| Crystal | System | Functional | Remark | Result |
|---|---|---|---|---|
| amorphous phase of ZrO2 | reaction Zr-O + H2O → Zr-OH + H-O of one molecule with one Zr-O bond, for one 2.01 Å Zr–O bond chosen for its low-energy transition state, attacked Zr coordinated by 7 O, leaving O by 2 Zr, Zr–O–Zr angle 150° | r2SCAN+rVV10 | this method missed its lab check on reaction energies; a learned potential made the glass; other bonds change too; the search is unsure in glasses with a metal; the molecule falls apart with next to no barrier; the attacked bond doesn't fully break | Gibbs free energy of reaction at 25 °C with each gas at 1 bar -0.14 eV; Gibbs free energy of reaction at 400 °C with each gas at 1 bar 0.51 eV; Gibbs free energy of reaction at 900 °C with each gas at 1 bar 1.33 eV |
| amorphous hydrogenated silicon carbonitride (a-SiCN:H) containing 21 at.% hydrogen (Si46N32C26H28 model) | reaction Si-N + HF → Si-F + H-N of one molecule with one Si-N bond, N bound to 3 Si is displaced from Si with 3 N and 1 C ligands, at a single representative 1.79 Å bond forming Si–N–Si angles of 116° and 120° | r2SCAN+rVV10 | this method missed its lab check on reaction energies; the glass is a bond-switching model; this glass's gap and easiest reactions may be those of defects; the attacked bond doesn't fully break | Gibbs free energy of reaction at 25 °C with each gas at 1 bar 0.28 eV; Gibbs free energy of reaction at 400 °C with each gas at 1 bar 0.89 eV; Gibbs free energy of reaction at 900 °C with each gas at 1 bar 1.69 eV |
| amorphous SiO2 with one OH group to six Si (modelled as Si36O75H6) | reaction Si-OH + H2 → Si-H + H2O of one molecule with one Si-OH bond, at one 1.6 Å bond picked for a low product, with the attacked Si bonded to 4 O, and the leaving O to 1 H and 1 Si at an angle of 118° to the bond | r2SCAN+rVV10 | this method missed its lab check on reaction energies; the glass is a bond-switching model | ΔG_rxn (25 °C, gas-phase byproduct, each gas at 1 bar) 1.03 eV; ΔG_rxn (400 °C, gas-phase byproduct, each gas at 1 bar) 0.89 eV; ΔG_rxn (900 °C, gas-phase byproduct, each gas at 1 bar) 0.76 eV |
| amorphous phase of Si4O5N2 | reaction Si-O + H2O → Si-OH + H-O of one molecule with one Si-O bond, a single typical 1.62 Å bond between the attacked Si (bound to 3 O, 1 N) and the leaving O (bound to 2 Si, bond angle 124°) | r2SCAN+rVV10 | this method missed its lab check on reaction energies; a learned potential made the glass; the attacked bond doesn't fully break | Gibbs free energy of reaction at 25 °C with each gas at 1 bar 1.70 eV; Gibbs free energy of reaction at 400 °C with each gas at 1 bar 2.32 eV; Gibbs free energy of reaction at 900 °C with each gas at 1 bar 3.11 eV |
| B/P co-doped amorphous silica (3 B and 2 P per 14 Si, Si28B6P4O75 supercell) | reaction P=O + H2O → P(OH)-OH of one molecule with one P=O bond, at one typical double bond, 1.45 Å long, between O bonded to 1 P in all and the attacked P, whose O ligands lie at 1.45, 1.56, 1.57 and 1.61 Å | r2SCAN+rVV10 | this method missed its lab check on reaction energies; the glass is a bond-switching model | Gibbs free energy of reaction at 25 °C with each gas at 1 bar 0.46 eV; Gibbs free energy of reaction at 400 °C with each gas at 1 bar 1.10 eV; Gibbs free energy of reaction at 900 °C with each gas at 1 bar 1.93 eV |
| methyl-terminated OSG (SiCOH) with Me/Si = 1.0 (Si22C22O33H66 cell) | reaction Si-CH3 + HF → Si-F + CH4 of one molecule with one Si-CH3 bond, for one representative 1.84 Å Si–C bond, attacked Si coordinated by 3 O and 1 C, leaving C by 3 H and 1 Si, at 109°, 111° and 113° to the breaking bond | r2SCAN+rVV10 | this method missed its lab check on reaction energies; the glass is a bond-switching model | ΔG_rxn (25 °C, gas-phase byproduct, each gas at 1 bar) -1.56 eV; ΔG_rxn (400 °C, gas-phase byproduct, each gas at 1 bar) -1.53 eV; ΔG_rxn (900 °C, gas-phase byproduct, each gas at 1 bar) -1.46 eV |
| amorphous Al2O3 | reaction Al-O + NH3 → Al-NH2 + H-O of one molecule with one Al-O bond, at one 1.83 Å bond picked for a low transition state, with the attacked Al bonded to 5 O, and the leaving O to 3 Al at angles of 118° and 148° to the bond | r2SCAN+rVV10 | this method missed its lab check on reaction energies; a learned potential made the glass; other bonds change too; the search is unsure in glasses with a metal; includes a lasting rearrangement of the glass | Gibbs free energy of reaction at 25 °C with each gas at 1 bar 0.68 eV; Gibbs free energy of reaction at 400 °C with each gas at 1 bar 1.33 eV; Gibbs free energy of reaction at 900 °C with each gas at 1 bar 2.15 eV |
| amorphous SiOCN with 11% H (modelled as Si40O40N18C10H14) | reaction Si-O + H2 → Si-H + H-O of one molecule with one Si-O bond, at one 1.63 Å bond picked as typical, with the attacked Si bonded to 2 O, 1 N and 1 C, and the leaving O to 2 Si at an angle of 126° to the bond | r2SCAN+rVV10 | this method missed its lab check on reaction energies; the glass is a bond-switching model; the attacked bond doesn't fully break | Gibbs free energy of reaction at 25 °C with each gas at 1 bar 2.67 eV; Gibbs free energy of reaction at 400 °C with each gas at 1 bar 3.17 eV; Gibbs free energy of reaction at 900 °C with each gas at 1 bar 3.84 eV |
| hydrogenated amorphous silicon nitride (SiN:H) with 20% H (modelled as Si44N62H26) | reaction Si-N + H2 → Si-H + H-N of one molecule with one Si-N bond, at one 1.8 Å bond picked as typical, with the attacked Si bonded to 4 N, and the leaving N to 3 Si at angles of 113° and 140° to the bond | r2SCAN+rVV10 | this method missed its lab check on reaction energies; the glass is a bond-switching model | Gibbs free energy of reaction at 25 °C with each gas at 1 bar 1.88 eV; Gibbs free energy of reaction at 400 °C with each gas at 1 bar 2.38 eV; Gibbs free energy of reaction at 900 °C with each gas at 1 bar 3.04 eV |
| amorphous organosilicate dielectric (SiCOH) averaging 0.67 methyl groups per silicon atom (simulated as Si27C18O45H54) | reaction Si-O + H2 → Si-H + H-O of one molecule with one Si-O bond, one representative site, d(Si–O) = 1.61 Å, ∠Si–O–Si = 145°, attacked Si bound to 4 O, leaving O to 2 Si | r2SCAN+rVV10 | this method missed its lab check on reaction energies; the glass is a bond-switching model | Gibbs free energy of reaction at 25 °C with each gas at 1 bar 1.84 eV; Gibbs free energy of reaction at 400 °C with each gas at 1 bar 2.32 eV; Gibbs free energy of reaction at 900 °C with each gas at 1 bar 2.95 eV |
| amorphous phase of HfAl2O5 | reaction Hf-O + H2O → Hf-OH + H-O of one molecule with one Hf-O bond, at a representative 2.08 Å Hf–O bond, with the attacked Hf coordinated by 7 O, and the leaving O by 1 Al and 3 Hf at 100°, 100° and 115° to that bond | r2SCAN+rVV10 | this method missed its lab check on reaction energies; a learned potential made the glass; other bonds change too; the search is unsure in glasses with a metal; the molecule falls apart with no barrier; the attacked bond doesn't fully break | Gibbs free energy of reaction at 25 °C with each gas at 1 bar 0.43 eV; Gibbs free energy of reaction at 400 °C with each gas at 1 bar 1.07 eV; Gibbs free energy of reaction at 900 °C with each gas at 1 bar 1.87 eV |
| OSG network (SiCOH) of composition Si30C10O55H30 with a third as many CH3 groups as silicon atoms | reaction Si-CH3 + HCl → Si-Cl + CH4 of one molecule with one Si-CH3 bond, a single 1.84 Å bond, picked for its low TS energy, between the attacked Si (bound to 3 O, 1 C) and the leaving C (bound to 3 H, 1 Si, angles to the bond 110°, 111°, 112°) | r2SCAN+rVV10 | this method missed its lab check on reaction energies; the glass is a bond-switching model | ΔG_rxn (25 °C, gas-phase byproduct, each gas at 1 bar) -0.94 eV; ΔG_rxn (400 °C, gas-phase byproduct, each gas at 1 bar) -0.90 eV; ΔG_rxn (900 °C, gas-phase byproduct, each gas at 1 bar) -0.83 eV |
| P2O5-SiO2 glass with an atomic ratio Si:P of 8:1 (model composition Si32P4O74) | reaction P=O + HF → P(F)-OH of one molecule with one P=O bond, for one 1.46 Å P=O bond chosen for a low-energy transition state, attacked P bonded to 4 O, double-bonded O to 1 P | r2SCAN+rVV10 | this method missed its lab check on reaction energies; the glass is a bond-switching model | Gibbs free energy of reaction at 25 °C with each gas at 1 bar 0.36 eV; Gibbs free energy of reaction at 400 °C with each gas at 1 bar 0.96 eV; Gibbs free energy of reaction at 900 °C with each gas at 1 bar 1.74 eV |
| amorphous GeO2 | reaction Ge-O + H2 → Ge-H + H-O of one molecule with one Ge-O bond, at one 1.76 Å bond picked as typical, with the attacked Ge bonded to 4 O, and the leaving O to 2 Ge at an angle of 126° to the bond | r2SCAN+rVV10 | this method missed its lab check on reaction energies; a learned potential made the glass; reducing the cations instead may be far more favourable | Gibbs free energy of reaction at 25 °C with each gas at 1 bar 1.02 eV; Gibbs free energy of reaction at 400 °C with each gas at 1 bar 1.47 eV; Gibbs free energy of reaction at 900 °C with each gas at 1 bar 2.08 eV |
| amorphous phase of Ta2O5 | reaction Ta-O + H2O → Ta-OH + H-O of one molecule with one Ta-O bond, for one representative 2.07 Å Ta–O bond, attacked Ta coordinated by 6 O, leaving O by 3 Ta, at 106° and 106° to the breaking bond | r2SCAN+rVV10 | this method missed its lab check on reaction energies; a learned potential made the glass; other bonds change too; the search is unsure in glasses with a metal; the attacked bond doesn't fully break | Gibbs free energy of reaction at 25 °C with each gas at 1 bar 1.00 eV; Gibbs free energy of reaction at 400 °C with each gas at 1 bar 1.66 eV; Gibbs free energy of reaction at 900 °C with each gas at 1 bar 2.50 eV |
| hydrogenated amorphous silicon carbonitride (SiCN:H) with 39% H (modelled as Si36N22C28H54) | reaction Si-C + H2 → Si-H + H-C of one molecule with one Si-C bond, at one 1.92 Å bond picked for a low transition state, with the attacked Si bonded to 2 N and 2 C, and the leaving C to 1 H and 3 Si at angles of 93°, 102° and 146° to the bond | r2SCAN+rVV10 | this method missed its lab check on reaction energies; the glass is a bond-switching model | Gibbs free energy of reaction at 25 °C with each gas at 1 bar 0.26 eV; Gibbs free energy of reaction at 400 °C with each gas at 1 bar 0.76 eV; Gibbs free energy of reaction at 900 °C with each gas at 1 bar 1.44 eV |
| amorphous phase of Y2O3 | reaction Y-O + HF → Y-F + H-O of one molecule with one Y-O bond, single representative site, r(Y–O) = 2.19 Å, 6 O on the attacked Y, 4 Y on the leaving O, angles to the bond 107°/110°/133° | r2SCAN+rVV10 | this method missed its lab check on reaction energies; a learned potential made the glass; other bonds change too; the search is unsure in glasses with a metal; the molecule falls apart with no barrier; the attacked bond doesn't fully break | Gibbs free energy of reaction at 25 °C with each gas at 1 bar -0.84 eV; Gibbs free energy of reaction at 400 °C with each gas at 1 bar -0.26 eV; Gibbs free energy of reaction at 900 °C with each gas at 1 bar 0.50 eV |
| a-SiO_x with x = 1.5 (simulation cell: Si44O66) | reaction Si-Si + HF → Si-F + H-Si of one molecule with one Si-Si bond, cleaving one typical 2.33 Å bond, attacked Si center with 1 O and 3 Si ligands, leaving Si with 3 O and 1 Si, angles to the bond at the leaving atom 105°, 110° and 115° | r2SCAN+rVV10 | this method missed its lab check on reaction energies; the glass is a bond-switching model | Gibbs free energy of reaction at 25 °C with each gas at 1 bar -0.34 eV; Gibbs free energy of reaction at 400 °C with each gas at 1 bar 0.24 eV; Gibbs free energy of reaction at 900 °C with each gas at 1 bar 1.01 eV |
| amorphous Hf2Si2O5N2 | reaction Si-O + H2O → Si-OH + H-O of one molecule with one Si-O bond, at one 1.62 Å bond picked for a low transition state and for a low product, with the attacked Si bonded to 3 O and 1 N, and the leaving O to 2 Si at an angle of 132° to the bond | r2SCAN+rVV10 | this method missed its lab check on reaction energies; a learned potential made the glass; other bonds change too; the search is unsure in glasses with a metal; includes a lasting rearrangement of the glass | Gibbs free energy of reaction at 25 °C with each gas at 1 bar -0.56 eV; Gibbs free energy of reaction at 400 °C with each gas at 1 bar 0.10 eV; Gibbs free energy of reaction at 900 °C with each gas at 1 bar 0.93 eV |
| amorphous phase of Ga2O3 | reaction Ga-O + H2O → Ga-OH + H-O of one molecule with one Ga-O bond, breaking one 1.89 Å bond, chosen for its low saddle-point energy, between an attacked Ga with 5 O ligands and a leaving O linking 3 Ga at 103° and 118° to the bond | r2SCAN+rVV10 | this method missed its lab check on reaction energies; a learned potential made the glass; other bonds change too; the search is unsure in glasses with a metal | Gibbs free energy of reaction at 25 °C with each gas at 1 bar -0.14 eV; Gibbs free energy of reaction at 400 °C with each gas at 1 bar 0.52 eV; Gibbs free energy of reaction at 900 °C with each gas at 1 bar 1.37 eV |
| amorphous phase of Si2N2O | reaction Si-N + NH3 → Si-NH2 + H-N of one molecule with one Si-N bond, for one typical Si–N bond of length 1.69 Å, Si bound to 1 O and 3 N, departing N bound to 3 Si, Si–N–Si angles of 90° and 156° to this bond | r2SCAN+rVV10 | this method missed its lab check on reaction energies; a learned potential made the glass; other bonds change too; the attacked bond doesn't fully break | Gibbs free energy of reaction at 25 °C with each gas at 1 bar 2.18 eV; Gibbs free energy of reaction at 400 °C with each gas at 1 bar 2.85 eV; Gibbs free energy of reaction at 900 °C with each gas at 1 bar 3.72 eV |
| amorphous phase of HfO2 | reaction Hf-O + H2 → Hf-H + H-O of one molecule with one Hf-O bond, scissile bond of 1.91 Å chosen to give a low-energy product, attacked Hf center 6-fold coordinated by O, departing O 2-fold by Hf with a bond angle of 140° | r2SCAN+rVV10 | this method missed its lab check on reaction energies; a learned potential made the glass; the search is unsure in glasses with a metal; the attacked bond doesn't fully break | Gibbs free energy of reaction at 25 °C with each gas at 1 bar 0.69 eV; Gibbs free energy of reaction at 400 °C with each gas at 1 bar 1.22 eV; Gibbs free energy of reaction at 900 °C with each gas at 1 bar 1.94 eV |
| Si32C16O48H32 model of organosilicate glass (SiCOH) in which one bridge in four is CH2 | reaction Si-O + HCl → Si-Cl + H-O of one molecule with one Si-O bond, one representative site, d(Si–O) = 1.62 Å, ∠Si–O–Si = 144°, attacked Si bound to 4 O, leaving O to 2 Si | r2SCAN+rVV10 | this method missed its lab check on reaction energies; the glass is a bond-switching model; the attacked bond doesn't fully break | Gibbs free energy of reaction at 25 °C with each gas at 1 bar 1.37 eV; Gibbs free energy of reaction at 400 °C with each gas at 1 bar 1.95 eV; Gibbs free energy of reaction at 900 °C with each gas at 1 bar 2.70 eV |
| amorphous phase of InGaZnO4 | reaction Zn-O + HF → Zn-F + H-O of one molecule with one Zn-O bond, at a single typical bond 1.99 Å long, where the attacked zinc has 4 Zn–O bonds and the leaving oxygen has 3 O–Zn and 1 O–In bonds, the reacting one at 107°, 108° and 126° to the others | r2SCAN+rVV10 | this method missed its lab check on reaction energies; a learned potential made the glass; other bonds change too; the search is unsure in glasses with a metal; the molecule falls apart with no barrier | Gibbs free energy of reaction at 25 °C with each gas at 1 bar 0.59 eV; Gibbs free energy of reaction at 400 °C with each gas at 1 bar 1.17 eV; Gibbs free energy of reaction at 900 °C with each gas at 1 bar 1.93 eV |
| amorphous In2O3 | reaction In-O + HF → In-F + H-O of one molecule with one In-O bond, at one 2.3 Å bond picked as typical, with the attacked In bonded to 7 O, and the leaving O to 4 In at angles of 99°, 107° and 121° to the bond | r2SCAN+rVV10 | this method missed its lab check on reaction energies; a learned potential made the glass; other bonds change too; the search is unsure in glasses with a metal; the molecule falls apart with no barrier | Gibbs free energy of reaction at 25 °C with each gas at 1 bar 0.22 eV; Gibbs free energy of reaction at 400 °C with each gas at 1 bar 0.78 eV; Gibbs free energy of reaction at 900 °C with each gas at 1 bar 1.50 eV |
| borosilicate glass with an atomic ratio B:Si = 4:15 (modeled as Si30B8O72) | reaction Si-O + H2O → Si-OH + H-O of one molecule with one Si-O bond, one representative site, d(Si–O) = 1.63 Å, ∠Si–O–Si = 124°, attacked Si bound to 4 O, leaving O to 2 Si | r2SCAN+rVV10 | this method missed its lab check on reaction energies; the glass is a bond-switching model | Gibbs free energy of reaction at 25 °C with each gas at 1 bar 0.77 eV; Gibbs free energy of reaction at 400 °C with each gas at 1 bar 1.34 eV; Gibbs free energy of reaction at 900 °C with each gas at 1 bar 2.05 eV |
| amorphous phase of Al2SiO5 | reaction Si-O + HF → Si-F + H-O of one molecule with one Si-O bond, one reaction site chosen for a low transition state: 1.72 Å bond, attacked Si 5-fold coordinated by O, leaving O linked to 1 Si and 2 Al, making angles of 98° and 132° with the bond | r2SCAN+rVV10 | this method missed its lab check on reaction energies; a learned potential made the glass; the search is unsure in glasses with a metal; the molecule splits at another bond first | Gibbs free energy of reaction at 25 °C with each gas at 1 bar -0.05 eV; Gibbs free energy of reaction at 400 °C with each gas at 1 bar 0.54 eV; Gibbs free energy of reaction at 900 °C with each gas at 1 bar 1.31 eV |
| a-SiC:H with 42 at.% H (modeled as Si40C44H60) | reaction Si-C + H2 → Si-H + H-C of one molecule with one Si-C bond, one representative bond, d(Si–C) = 1.88 Å, attacked Si bound to 1 H + 3 C, leaving C to 2 H + 2 Si, angles to the bond at C = 108°, 111°, 112° | r2SCAN+rVV10 | this method missed its lab check on reaction energies; the glass is a bond-switching model | Gibbs free energy of reaction at 25 °C with each gas at 1 bar 0.78 eV; Gibbs free energy of reaction at 400 °C with each gas at 1 bar 1.24 eV; Gibbs free energy of reaction at 900 °C with each gas at 1 bar 1.87 eV |
| amorphous phase of Y2Si2O7 | reaction Y-O + H2O → Y-OH + H-O of one molecule with one Y-O bond, single 2.32 Å bond chosen for low ETS, 8 O around the attacked Y, 1 Si and 2 Y around the leaving O, whose other bonds make 100° and 163° with this one | r2SCAN+rVV10 | this method missed its lab check on reaction energies; a learned potential made the glass; other bonds change too; the search is unsure in glasses with a metal; the attacked bond doesn't fully break | Gibbs free energy of reaction at 25 °C with each gas at 1 bar -0.93 eV; Gibbs free energy of reaction at 400 °C with each gas at 1 bar -0.32 eV; Gibbs free energy of reaction at 900 °C with each gas at 1 bar 0.46 eV |
| F-doped silicon oxide (SiOF) with 7 at.% F (amorphous Si36F8O68 model) | reaction Si-F + H2 → Si-H + HF of one molecule with one Si-F bond, one 1.59 Å bond selected for low TS energy, d(Si–F) = 1.59 Å and d(Si–O) = 1.61, 1.61, 1.61 Å at the attacked Si, leaving F bonded to 1 Si | r2SCAN+rVV10 | this method missed its lab check on reaction energies; the glass is a bond-switching model | ΔG_rxn (25 °C, gas-phase byproduct, each gas at 1 bar) 1.55 eV; ΔG_rxn (400 °C, gas-phase byproduct, each gas at 1 bar) 1.46 eV; ΔG_rxn (900 °C, gas-phase byproduct, each gas at 1 bar) 1.38 eV |
| amorphous phase of SiO2 | reaction Si-O + H2O → Si-OH + H-O of one molecule with one Si-O bond, scissile bond of 1.65 Å chosen to give a low-energy product, attacked Si center 4-fold coordinated by O, departing O 2-fold by Si with a bond angle of 157° | r2SCAN+rVV10 | this method missed its lab check on reaction energies; a learned potential made the glass | Gibbs free energy of reaction at 25 °C with each gas at 1 bar -0.34 eV; Gibbs free energy of reaction at 400 °C with each gas at 1 bar 0.27 eV; Gibbs free energy of reaction at 900 °C with each gas at 1 bar 1.03 eV |
| amorphous SiBCN containing 8 atomic percent hydrogen (modeled as Si28B24N54C8H10) | reaction B-N + HF → B-F + H-N of one molecule with one B-N bond, cleaving one typical 1.51 Å bond, attacked B center with 2 N and 1 C ligands, leaving N linked to 1 B and 2 Si, angles to the bond at the leaving atom 124° and 140° | r2SCAN+rVV10 | this method missed its lab check on reaction energies; the glass is a bond-switching model; this glass's gap and easiest reactions may be those of defects; the attacked bond doesn't fully break | Gibbs free energy of reaction at 25 °C with each gas at 1 bar -0.32 eV; Gibbs free energy of reaction at 400 °C with each gas at 1 bar 0.27 eV; Gibbs free energy of reaction at 900 °C with each gas at 1 bar 1.03 eV |